{"compound": "CdZnS2", "space_group": "P3m1", "system": "-1.2% biaxial strain in the (0001) plane", "method": "PBE", "mean atomic volume [Å3/atom]": 22.6}
{"compound": "inverse perovskite Sc₃AlC", "method": "PBEsol", "formation energy per atom [eV/atom]": -0.62}
{"compound": "CsRbNaScF₆", "space_group": "P4/nmm", "method": "PET-MAD-S 1.6 (machine-learned potential)", "formation energy per atom [eV/atom]": -3.62}
{"compound": "SrZrN₂", "space_group": "R3̄m", "method": "PET-OMat-S (machine-learned potential)", "K_0 [GPa]": 145}